Mg3MnO2(BO3)2 (#12)
functional: r2SCAN+U
V_zz(Mn): 2.15 ×10²¹ V/m²
(V_xx − V_yy)/V_zz at the Mn site: 0.89
magnitude of the Mn quadrupole coupling constant: 17.2 MHz
maximum manganese nuclear quadrupole resonance (NQR) frequency: 4.62 MHz
V_zz(B): 2.73 ×10²¹ V/m²
(V_xx − V_yy)/V_zz at the B site: 0.60

SrLaAuTe3 (#63)
functional: r2SCAN+rVV10
V_zz(Sr): -2.55 ×10²¹ V/m²
(V_xx − V_yy)/V_zz at the Sr site: 0.17
magnitude of the Sr quadrupole coupling constant: 18.8 MHz
maximum strontium nuclear quadrupole resonance (NQR) frequency: 3.12 MHz
V_zz(La): -2.26 ×10²¹ V/m²
(V_xx − V_yy)/V_zz at the La site: 0.80

Ca3Sc2(SeO3)6 (#167)
functional: DFT (r2SCAN)
V_zz(Ca): 1.62 ×10²¹ V/m²
(V_xx − V_yy)/V_zz at the Ca site: 0.00
magnitude of the Ca quadrupole coupling constant: 1.60 MHz
maximum calcium nuclear quadrupole resonance (NQR) frequency: 0.343 MHz
V_zz(Se): -36.3 ×10²¹ V/m²
(V_xx − V_yy)/V_zz at the Se site: 0.16

Sr3La(CN2)2F5 (Cm)
functional: DFT (r2SCAN)
V_zz(La): -5.23 ×10²¹ V/m²
(V_xx − V_yy)/V_zz at the La site: 0.89
magnitude of the La quadrupole coupling constant: 26.1 MHz
maximum lanthanum nuclear quadrupole resonance (NQR) frequency: 5.11 MHz
V_zz(C): -4.17 ×10²¹ V/m²
(V_xx − V_yy)/V_zz at the C site: 0.03

Hf6NiAs2 (#189)
functional: DFT (r2SCAN)
V_zz(Ni): 6.54 ×10²¹ V/m²
(V_xx − V_yy)/V_zz at the Ni site: 0.00
magnitude of the Ni quadrupole coupling constant: 25.6 MHz
maximum nickel nuclear quadrupole resonance (NQR) frequency: 12.8 MHz
V_zz(As): -2.11 ×10²¹ V/m²
(V_xx − V_yy)/V_zz at the As site: 0.00

CdSeCl (P2/m)
functional: r2SCAN+rVV10
V_zz(Cd): 10.9 ×10²¹ V/m²
(V_xx − V_yy)/V_zz at the Cd site: 0.10
V_zz(Se): 48.4 ×10²¹ V/m²
(V_xx − V_yy)/V_zz at the Se site: 0.19
V_zz(Cl): -9.27 ×10²¹ V/m²
(V_xx − V_yy)/V_zz at the Cl site: 0.19

YMnW2O8 (P-1)
functional: r2SCAN+U
V_zz(Y): -4.63 ×10²¹ V/m²
(V_xx − V_yy)/V_zz at the Y site: 0.90
V_zz(Mn): 3.91 ×10²¹ V/m²
(V_xx − V_yy)/V_zz at the Mn site: 0.83
magnitude of the Mn quadrupole coupling constant: 31.2 MHz
maximum manganese nuclear quadrupole resonance (NQR) frequency: 8.48 MHz

CsInUTe3 (P21/m)
functional: r2SCAN+rVV10
V_zz(Cs): -4.48 ×10²¹ V/m²
(V_xx − V_yy)/V_zz at the Cs site: 0.82
magnitude of the Cs quadrupole coupling constant: 0.372 MHz
maximum cesium nuclear quadrupole resonance (NQR) frequency: 0.074 MHz
V_zz(In): 4.55 ×10²¹ V/m²
(V_xx − V_yy)/V_zz at the In site: 1

Zr8Ta (#139)
functional: DFT (r2SCAN)
V_zz(Ta): 0.55 ×10²¹ V/m²
(V_xx − V_yy)/V_zz at the Ta site: 0.00
magnitude of the Ta quadrupole coupling constant: 42.3 MHz
maximum tantalum nuclear quadrupole resonance (NQR) frequency: 9.06 MHz

Ag2TeSe4 (#55)
functional: r2SCAN+rVV10
V_zz(Ag): 7.11 ×10²¹ V/m²
(V_xx − V_yy)/V_zz at the Ag site: 0.24
V_zz(Te): -26.6 ×10²¹ V/m²
(V_xx − V_yy)/V_zz at the Te site: 0.12

NaSrVF6 (P312)
functional: r2SCAN+U
V_zz(Na): 0.63 ×10²¹ V/m²
(V_xx − V_yy)/V_zz at the Na site: 0.00
magnitude of the Na quadrupole coupling constant: 1.59 MHz
maximum sodium nuclear quadrupole resonance (NQR) frequency: 0.797 MHz
V_zz(Sr): -1.17 ×10²¹ V/m²
(V_xx − V_yy)/V_zz at the Sr site: 0.00

TmCd2 (P6/mmm)
functional: DFT (r2SCAN)
V_zz(Cd): 13.2 ×10²¹ V/m²
(V_xx − V_yy)/V_zz at the Cd site: 0.00

SrCa2MgBr8 (P2/m)
functional: r2SCAN+rVV10
V_zz(Sr): 3.07 ×10²¹ V/m²
(V_xx − V_yy)/V_zz at the Sr site: 0.65
magnitude of the Sr quadrupole coupling constant: 22.6 MHz
maximum strontium nuclear quadrupole resonance (NQR) frequency: 3.64 MHz
V_zz(Ca): -0.47 ×10²¹ V/m²
(V_xx − V_yy)/V_zz at the Ca site: 0.73

Ca2ErRuO6 (#14)
functional: DFT (r2SCAN)
V_zz(Ca): -2.52 ×10²¹ V/m²
(V_xx − V_yy)/V_zz at the Ca site: 0.48
magnitude of the Ca quadrupole coupling constant: 2.49 MHz
maximum calcium nuclear quadrupole resonance (NQR) frequency: 0.520 MHz
V_zz(Ru): -1.24 ×10²¹ V/m²
(V_xx − V_yy)/V_zz at the Ru site: 0.80

Rb2Cu2CrS4 (#132)
functional: DFT (r2SCAN)
V_zz(Rb): -2.42 ×10²¹ V/m²
(V_xx − V_yy)/V_zz at the Rb site: 0.15
magnitude of the Rb quadrupole coupling constant: 7.81 MHz
maximum rubidium nuclear quadrupole resonance (NQR) frequency: 3.92 MHz
V_zz(Cu): 1.91 ×10²¹ V/m²
(V_xx − V_yy)/V_zz at the Cu site: 0.25

Cs2NaHoCl6 (#225)
functional: r2SCAN+rVV10
V_zz(Cs): 0.00 ×10²¹ V/m²
V_zz(Na): 0.00 ×10²¹ V/m²
V_zz(Ho): 0.00 ×10²¹ V/m²
V_zz(Cl): 3.24 ×10²¹ V/m²
(V_xx − V_yy)/V_zz at the Cl site: 0.00
magnitude of the Cl quadrupole coupling constant: 6.39 MHz

Ca2Pd3CuAs4 (#115)
functional: DFT (r2SCAN)
V_zz(Ca): 0.72 ×10²¹ V/m²
(V_xx − V_yy)/V_zz at the Ca site: 0.29
magnitude of the Ca quadrupole coupling constant: 0.713 MHz
maximum calcium nuclear quadrupole resonance (NQR) frequency: 0.152 MHz
V_zz(Cu): 0.32 ×10²¹ V/m²
(V_xx − V_yy)/V_zz at the Cu site: 0.00

Ba2Rh3AuSn4 (P-4m2)
functional: DFT (r2SCAN)
V_zz(Ba): 2.02 ×10²¹ V/m²
(V_xx − V_yy)/V_zz at the Ba site: 0.48
magnitude of the Ba quadrupole coupling constant: 11.5 MHz
maximum barium nuclear quadrupole resonance (NQR) frequency: 5.99 MHz

Y3Zr3CuTe2 (#189)
functional: DFT (r2SCAN)
V_zz(Y): -7.75 ×10²¹ V/m²
(V_xx − V_yy)/V_zz at the Y site: 0.50
V_zz(Zr): 4.04 ×10²¹ V/m²
(V_xx − V_yy)/V_zz at the Zr site: 0.89
magnitude of the Zr quadrupole coupling constant: 17.2 MHz
maximum zirconium nuclear quadrupole resonance (NQR) frequency: 4.63 MHz

L10 TiGa (P4/mmm)
functional: DFT (r2SCAN)
V_zz(Ti): 3.05 ×10²¹ V/m²
(V_xx − V_yy)/V_zz at the Ti site: 0.00
magnitude of the Ti quadrupole coupling constant: 18.2 MHz
maximum titanium nuclear quadrupole resonance (NQR) frequency: 3.91 MHz
V_zz(Ga): -8.64 ×10²¹ V/m²
(V_xx − V_yy)/V_zz at the Ga site: 0.00

Zr2Ti3Al (P-62c)
functional: DFT (r2SCAN)
V_zz(Zr): 1.60 ×10²¹ V/m²
(V_xx − V_yy)/V_zz at the Zr site: 0.00
magnitude of the Zr quadrupole coupling constant: 6.81 MHz
maximum zirconium nuclear quadrupole resonance (NQR) frequency: 2.04 MHz
V_zz(Ti): 4.12 ×10²¹ V/m²
(V_xx − V_yy)/V_zz at the Ti site: 0.11

ScPtZn4 (#51)
functional: DFT (r2SCAN)
V_zz(Sc): 3.31 ×10²¹ V/m²
(V_xx − V_yy)/V_zz at the Sc site: 0.67
magnitude of the Sc quadrupole coupling constant: 17.6 MHz
maximum scandium nuclear quadrupole resonance (NQR) frequency: 3.59 MHz

Y2RuSn2 (#72)
functional: DFT (r2SCAN)
V_zz(Y): -3.48 ×10²¹ V/m²
(V_xx − V_yy)/V_zz at the Y site: 0.89
V_zz(Ru): 6.31 ×10²¹ V/m²
(V_xx − V_yy)/V_zz at the Ru site: 0.67
magnitude of the Ru quadrupole coupling constant: 70.2 MHz
maximum ruthenium nuclear quadrupole resonance (NQR) frequency: 19.6 MHz

SrMg12 (#139)
functional: DFT (r2SCAN)
V_zz(Sr): 0.62 ×10²¹ V/m²
(V_xx − V_yy)/V_zz at the Sr site: 0.00
magnitude of the Sr quadrupole coupling constant: 4.56 MHz
maximum strontium nuclear quadrupole resonance (NQR) frequency: 0.760 MHz

Nb3WTe6Se2 (#44)
functional: r2SCAN+rVV10
V_zz(W): -18.9 ×10²¹ V/m²
(V_xx − V_yy)/V_zz at the W site: 0.77
V_zz(Se): -9.80 ×10²¹ V/m²
(V_xx − V_yy)/V_zz at the Se site: 0.66

MnCu2Au6 (#12)
functional: DFT (r2SCAN)
V_zz(Mn): -1.97 ×10²¹ V/m²
(V_xx − V_yy)/V_zz at the Mn site: 0.80
magnitude of the Mn quadrupole coupling constant: 15.7 MHz
maximum manganese nuclear quadrupole resonance (NQR) frequency: 4.29 MHz
V_zz(Cu): -0.80 ×10²¹ V/m²
(V_xx − V_yy)/V_zz at the Cu site: 0.58

Ti8C3N3S2 (#164)
functional: DFT (r2SCAN)
V_zz(S): 3.42 ×10²¹ V/m²
(V_xx − V_yy)/V_zz at the S site: 0.00
magnitude of the S quadrupole coupling constant: 5.74 MHz
maximum sulfur nuclear quadrupole resonance (NQR) frequency: 2.87 MHz

YNiGaGe2 (#65)
functional: DFT (r2SCAN)
V_zz(Ga): 11.7 ×10²¹ V/m²
(V_xx − V_yy)/V_zz at the Ga site: 0.74
magnitude of the Ga quadrupole coupling constant: 48.5 MHz
maximum gallium nuclear quadrupole resonance (NQR) frequency: 26.4 MHz

Mg4Pd3Zn (#123)
functional: DFT (r2SCAN)
V_zz(Zn): 0.41 ×10²¹ V/m²
(V_xx − V_yy)/V_zz at the Zn site: 0.00
magnitude of the Zn quadrupole coupling constant: 1.20 MHz
maximum zinc nuclear quadrupole resonance (NQR) frequency: 0.360 MHz

SrMg3I8 (R-3m)
functional: r2SCAN+rVV10
V_zz(Sr): 1.10 ×10²¹ V/m²
(V_xx − V_yy)/V_zz at the Sr site: 0.00
magnitude of the Sr quadrupole coupling constant: 8.08 MHz
maximum strontium nuclear quadrupole resonance (NQR) frequency: 1.35 MHz
V_zz(Mg): -0.26 ×10²¹ V/m²
(V_xx − V_yy)/V_zz at the Mg site: 0.71

La2RhAg (#166)
functional: DFT (r2SCAN)
V_zz(La): -1.64 ×10²¹ V/m²
(V_xx − V_yy)/V_zz at the La site: 0.00
magnitude of the La quadrupole coupling constant: 8.16 MHz
maximum lanthanum nuclear quadrupole resonance (NQR) frequency: 1.75 MHz
V_zz(Rh): -1.79 ×10²¹ V/m²
(V_xx − V_yy)/V_zz at the Rh site: 0.00

SrPtAl (#129)
functional: DFT (r2SCAN)
V_zz(Sr): 1.99 ×10²¹ V/m²
(V_xx − V_yy)/V_zz at the Sr site: 0.00
magnitude of the Sr quadrupole coupling constant: 14.6 MHz
maximum strontium nuclear quadrupole resonance (NQR) frequency: 2.44 MHz
V_zz(Al): -0.43 ×10²¹ V/m²
(V_xx − V_yy)/V_zz at the Al site: 0.00